Computed values

The band of the C-C stretch of CH bonded to two C and Rh (mixed with the skeletal bend at Rh bonded to two C and 9 Rh; the 2nd highest in wavenumber of 3 such; one mode per cell) at the reacting site after the step RuCp2 → Ru(C5H5)* + C5H5* on adsorbate-free Rh(111) (A_cell = 1.0 nm²) was studied in PBEsol (remark: not checked against measurements; the product may have lower forms), where its infrared intensity per cell for polarization perpendicular to the surface equals 0.4 km/mol.

Within PBEsol ΔSCF on r2SCAN+rVV10 geometries, a C atom (bonded to 3 H and C; 3.8 Å above the adsorbate-free surface's top heavy atom; one of 2 alike) of intact adsorbed SiH3(NiPr2) on bare monoclinic HfO2(-111) (coverage 0.76 per nm²) (remark: not checked against measurements; at best metastable, as a reacted form is lower) is found to have a BE(C 1s) − BE(C 1s, C bonded to 3 H and C in SiH₃(NiPr₂) gas) of -0.62 eV.